First-principles data

C34H26Co2N8O10 (space group P-1) / r2SCAN+rVV10 / Vzz(Co) 2.74 ×10²¹ V/m² / Co-site field-gradient asymmetry parameter 0.54 / magnitude of the Co quadrupole coupling constant 27.8 MHz / highest-frequency Co NQR line 5.77 MHz
C12H12F5NO4Ti (space group P-1) / r2SCAN+rVV10 / Vzz(N) -7.90 ×10²¹ V/m² / N-site field-gradient asymmetry parameter 0.00 / magnitude of the N quadrupole coupling constant 3.90 MHz / highest-frequency N NQR line 2.93 MHz / Vzz(Ti) -4.84 ×10²¹ V/m² / Ti-site field-gradient asymmetry parameter 0.64
ZnPtRhSr2 (space group Imm2, no. 44) / r²SCAN / Vzz(Sr) -6.25 ×10²¹ V/m² / Sr-site field-gradient asymmetry parameter 0.91 / magnitude of the Sr quadrupole coupling constant 46.1 MHz / highest-frequency Sr NQR line 7.14 MHz / Vzz(Rh) -12.0 ×10²¹ V/m² / Rh-site field-gradient asymmetry parameter 0.51
GaZnMg14 (space group Amm2, no. 38) / r²SCAN / Vzz(Zn) 1.65 ×10²¹ V/m² / Zn-site field-gradient asymmetry parameter 0.44 / magnitude of the Zn quadrupole coupling constant 4.88 MHz / highest-frequency Zn NQR line 1.41 MHz / Vzz(Ga) 2.94 ×10²¹ V/m² / Ga-site field-gradient asymmetry parameter 0.30
C7H13O8N (space group P1, no. 1) / r2SCAN+rVV10 / Vzz(N) 2.60 ×10²¹ V/m² / N-site field-gradient asymmetry parameter 0.75 / magnitude of the N quadrupole coupling constant 1.28 MHz / highest-frequency N NQR line 1.21 MHz
NH4AgWS4 (space group I-4, no. 82) / r2SCAN+rVV10 / Vzz(S) 4.20 ×10²¹ V/m² / S-site field-gradient asymmetry parameter 0.73 / magnitude of the S quadrupole coupling constant 7.05 MHz / highest-frequency S NQR line 3.82 MHz
KAc(NH2)4 (space group C2/c) / r²SCAN / Vzz(K) 1.36 ×10²¹ V/m² / K-site field-gradient asymmetry parameter 0.58 / magnitude of the K quadrupole coupling constant 1.99 MHz / highest-frequency K NQR line 1.05 MHz / Vzz(Ac) 10.2 ×10²¹ V/m² / Ac-site field-gradient asymmetry parameter 0.69
C14H18N2O4S (space group P-1, no. 2) / r2SCAN+rVV10 / Vzz(S) -1.52 ×10²¹ V/m² / S-site field-gradient asymmetry parameter 0.20 / magnitude of the S quadrupole coupling constant 2.54 MHz / highest-frequency S NQR line 1.28 MHz
LaAg2GeSi (space group I4mm) / r²SCAN / Vzz(La) 3.97 ×10²¹ V/m² / La-site field-gradient asymmetry parameter 0.00 / magnitude of the La quadrupole coupling constant 19.8 MHz / highest-frequency La NQR line 4.23 MHz / Vzz(Ag) -3.53 ×10²¹ V/m² / Ag-site field-gradient asymmetry parameter 0.57
Ga2Au2HfSc (space group P-6m2, no. 187) / r²SCAN / Vzz(Sc) -1.55 ×10²¹ V/m² / Sc-site field-gradient asymmetry parameter 0.00 / magnitude of the Sc quadrupole coupling constant 8.25 MHz / highest-frequency Sc NQR line 1.77 MHz / Vzz(Hf) -9.61 ×10²¹ V/m² / Hf-site field-gradient asymmetry parameter 0.00
C4H14Cl2NO8Sm (space group P21, no. 4) / r2SCAN+rVV10 / Vzz(N) 1.99 ×10²¹ V/m² / N-site field-gradient asymmetry parameter 0.15 / magnitude of the N quadrupole coupling constant 0.985 MHz / highest-frequency N NQR line 0.775 MHz
C12H17NO4 (space group C2/c) / r2SCAN+rVV10 / Vzz(N) -0.24 ×10²¹ V/m² / N-site field-gradient asymmetry parameter 0.80 / magnitude of the N quadrupole coupling constant 0.116 MHz / highest-frequency N NQR line 0.110 MHz